Computed values

compound, space group, case, theory, remark, longitudinal spring constant between hafnium and its nearest boron atom among the neighbors of its relaxed and initial positions [eV/Å²], Hf–B bond-stretching force constant k (2nd closest B among the neighbours of Hf and of its original site) [eV/Å²], stretching constant k(Hf–B) for the 3rd nearest B among atoms neighboring Hf or its starting site [eV/Å²], Hf–As bond-stretching force constant k (2 closest As among the neighbours of Hf and of its original site) [eV/Å²], stretching constant k(Hf–As) for the 3rd nearest As among atoms neighboring Hf or its starting site [eV/Å²], k_stretch(Hf–As) for the 4th closest As to Hf among those adjacent to it or to its initial site [eV/Å²]
cubic boron arsenide, F-43m, "Hf on the B site (HfB), charge -1, Hf relaxed off the site, like an interstitial beside a vacancy", HSE06 hybrid DFT, "rough, as its electronic state depends on the k-points; rough, as a distortion around the defect is nearly unstable", 11.9, 8.3, 7.2, 11.8, 12.4, 7.3